Calculated properties

formula & space group & case & functional & remark & result \\
\hline
a-In-Ga-O (cation ratio In:Ga = 1:2) & - & O atom (neighbours Ga at 1.83 Å (which has 4 O), In at 2.05 Å (5 O), In at 2.14 Å (6 O); 2.39 Å from the defect) at an O vacancy holding two H (charge 0; as two H on metals; the missing O was bonded to 4 Ga; nearest metals Ga at 1.6 Å, Ga at 2.1 Å, Ga at 2.3 Å, Ga at 2.3 Å and Ga at 3.2 Å) & LAK on r2SCAN geometries & such values missed their lab check; a learned potential made the glass & C_Q (e²qQ/h) of ¹⁷O 5.09 MHz; quadrupole asymmetry parameter η 0.42 \\
diamond cubic Si & Fd-3m & N on Si's site next to interstitial F, charge 0, C1 but nearly Cs symmetry, local vibrational mode: the 2nd highest of 3 & PBEsol at r2SCAN's lattice & - & harmonic vibrational frequency (64-site supercell, single k-point) 680 1/cm \\
dissociation of adsorbed CHNH into adsorbed CH and NH on the Si-terminated CoSi₂(111) surface & - & - & rev-vdW-DF2 & not checked against measurements & energy of reaction with all species adsorbed separately 0.95 eV \\
an isolated pair of neutral B and Pt atoms & - & lowest electronic state found, relative to the separate atoms & scalar-relativistic CCSD(T) & not checked against measurements; lacks spin-orbit coupling, which matters here & interatomic potential at 1.4 Å -1.667 eV; interatomic potential at 1.5 Å -3.922 eV \\
reaction Ru(chd)(CO)2* → Ru(CO)2* + chd* on Ru(10-11) & - & chd: 1,3-cyclohexadiene & rev-vdW-DF2 & this method puts whole depositions too far uphill & energy of reaction with all species adsorbed separately -0.50 eV \\
non-crystalline In–Ga–Zn oxide with [In]:[Ga]:[Zn] = 1:3:6 & - & O atom (bonded to 1 In, 1 Ga and 2 Zn; 2.91 Å from the defect) at an O vacancy holding one H (charge +1; as H on metal; the missing O was bonded to 1 Ga and 2 Zn; nearest metals Ga at 1.8 Å, Zn at 1.9 Å, Zn at 2.3 Å, Zn at 2.6 Å and Ga at 3.3 Å) & LAK on r2SCAN geometries & such values missed their lab check; a learned potential made the glass; the sign means little, as η is near 1 & C_Q (e²qQ/h) of ¹⁷O -2.05 MHz \\
silver cluster containing 3 atoms, supported on tungsten(110) & - & non-reacted adsorption configuration & RPBE & the same calculation in r2SCAN+rVV10 missed its lab check; the heaped form may be barely stable, or a saddle & energy of the heaped or upright form less the flat-lying form 1.00 eV \\
clean Cu(111) vs. amorphous TiO₂ with 4.1 OH/nm² & - & initial uptake of HfCl4 after the inhibitor ethanol (100 Pa; a layer with a one-molecule gap in each cell wherever it stays), precursor pressure at the surface 10 Pa & transition-state theory on r2SCAN+rVV10 (no better than guessing on published processes) & this method missed its lab check on sticking probabilities; first steps on ideal surfaces, not a film's selectivity; one patch of a glass that a learned potential made; the limits are for a further step that takes 1 s or no time; this approach missed its lab check on selectivity; uptake on TiO2 is rough & lower limit of log_10[R_uptake(Cu(111))/R_uptake(TiO₂)] at 150 °C -3.0; upper bound of log_10(r_Cu(111)/r_TiO₂), r = uptake rate, at 150 °C 0.0 \\